Simulation summary

With r2SCAN meta-GGA, we obtain for MgCrRh4In2 [#123] a net spin moment of 0.0 μB per atom.
With r2SCAN meta-GGA, we obtain for RhPd7Cu4 [#2] a DOS at E_F of 0.92 per eV per atom.
With r2SCAN meta-GGA, we obtain for Rb2BeSiO4 [Fddd] a rubidium electric field gradient (V_zz) of 4.17 ×10²¹ V/m², a Rb quadrupolar asymmetry parameter η_Q of 0.26, a modulus of the rubidium nuclear quadrupole coupling e²Qq/h of 13.4 MHz, a highest nuclear quadrupole resonance frequency of rubidium of 6.80 MHz, a beryllium electric field gradient (V_zz) of 0.047 ×10²¹ V/m² and a Be quadrupolar asymmetry parameter η_Q of 0.05.
Calculations on Sr2Ag6Al3 [#167] with r2SCAN meta-GGA yield a reflectivity at 450 nm of 51 %, a reflectivity at 550 nm of 64 %, a reflectivity at 633 nm of 65 % and a reflectivity at 650 nm of 65 %.
With r2SCAN meta-GGA, we obtain for YPd9Ag2 [#123] a DOS at E_F of 0.87 per eV per atom.
With r2SCAN meta-GGA, we obtain for Y2RhZn2 [#15] an ω_p of 2.88 eV, a root-mean-square Fermi velocity of 2.89 ×10⁵ m/s, a ρλ of 19.0 ×10⁻¹⁶ Ω m², a smallest intraband plasma frequency of 2.19 eV, a maximum Drude plasma frequency of 3.33 eV and a resistivity × MFP along the best axis of 15.1 ×10⁻¹⁶ Ω m².
Calculations on C10H12Cl2N4O2Zn [#2] with HSE06 hybrid DFT yield a computed E_gap of 4.2 eV.
With HSE06 hybrid DFT, we obtain for SnSbSe2 [#11] a computed E_gap with SO coupling of 0.00 eV.
Calculations on Bi4Ru2O11 [P-1] with r2SCAN meta-GGA yield an average atomic basin volume of bismuth from Bader analysis of 18.2 Å^3, an average atomic basin volume of ruthenium from Bader analysis of 10.1 Å^3 and an average atomic basin volume of oxygen from Bader analysis of 13.0 Å^3.
With r2SCAN meta-GGA, we obtain for Gd3ScO6 [#36] a formation enthalpy of -3.7 eV per atom.
Calculations on AgBr2Cl5 [P1] with r2SCAN + SOC yield a spin-splitting energy ΔE (VB) of 43 meV, a conduction-band spin splitting of 18 meV and a conduction-band spin-splitting coefficient α of 0.12 eV Å.
With r2SCAN meta-GGA, we obtain for Sc7Ir2Te2 [#44] an atomic volume of 22 Å³/atom.
With r2SCAN meta-GGA, we obtain for Sr3Ag3Ga8 [#71] a ρλ figure of merit along the worst transport axis of 25.3 ×10⁻¹⁶ Ω m².
Calculations on Ba2Si5N8 [Pmn21] with r2SCAN meta-GGA yield a bulk modulus B_0 of 174 GPa.
With r2SCAN+U+rVV10, we obtain for MnTiF6·6H2O [R-3] a K/G of 1.03, a v_l of 2.93 km s⁻¹, a transverse elastic wave velocity v_t of 1.90 km s⁻¹, an average acoustic velocity of 2.09 km s⁻¹, a Debye temperature T_D of 289 K and a minimum phonon thermal conductivity of 0.81 W/mK.
Calculations on Sr4CaTa3O12 [#229] with r2SCAN meta-GGA yield a Sr 4d PDOS at E_F (states/eV/Sr atom) of 0.068, a Ca 3d PDOS at E_F (states/eV/Ca atom) of 0.18, a Ta 5d PDOS at E_F (states/eV/Ta atom) of 1.26 and an O 2p PDOS at E_F (states/eV/O atom) of 0.058.
With r2SCAN+U, we obtain for Tl3SrNi2F9 [#164] an energy above the ground-state hull of 32 meV/atom, a calculated density of 6.94 g/cm³ and a formation energy with SOC of -2.488 eV per atom.
With r2SCAN meta-GGA, we obtain for aluminium monoxycarbide [#33] a slope of E_g versus pressure of 39.3 meV/GPa, a computed slope of E_g versus the natural logarithm of volume of -6.48 eV, a computed volume deformation potential of the minimum direct band gap of -7.24 eV and a bulk modulus of 165 GPa.
Calculations on Au4Ga4Sn3 [#71] with r2SCAN meta-GGA yield a real part ε_1 of the complex permittivity for 633 nm light of -30 and an imaginary part of the dielectric function at 633 nm of 27.
With r2SCAN meta-GGA, we obtain for bismuth oxide fluoride [#14] a mean net atomic charge of Bi from Bader analysis of 2.07 e, a mean net atomic charge of O from Bader analysis of -1.25 e and a mean net atomic charge of F from Bader analysis of -0.81 e.
Calculations on Sr3Au3Ga [#12] with r2SCAN meta-GGA yield an atomic volume of 27 Å³/atom.
Calculations on ThRuH6 [#166] with r2SCAN shifted to the HSE06 gap yield a long-wavelength refractive index of 2.77, an electronic contribution to the dielectric constant of 7.67, a refractive index at 589 nm of 2.94, an optical birefringence (λ → ∞) of 0.049, a birefringence at 589 nm of 0.060 and an Abbe value of 14.
Calculations on Li2AgIrF8 [Cmmm] with r2SCAN meta-GGA yield an energy above the ground-state hull of 26 meV/atom, a cohesive energy (E_coh) of 3.79 eV per atom, a calculated density of 5.33 g/cm³ and a formation energy with SOC of -2.121 eV per atom.
Calculations on RhPuF6 [#148] with r2SCAN meta-GGA yield a magnetic moment at the Rh site of 0.07 μB and a magnetic moment at the Pu site of 4.33 μB.